DFT results

Formula	Space group	Method	Result
paratellurite (tellurium dioxide)	-	r²SCAN	F_vib(50 K) 59 meV per atom; F_vib(100 K) 57 meV per atom; F_vib(200 K) 45 meV per atom; F_vib(298 K) 24 meV per atom; F_vib(600 K) -75 meV per atom; F_vib(1000 K) -263 meV per atom
PdSb2O6	P42/mnm	r²SCAN	cell volume per atom 11.9 Å^3/atom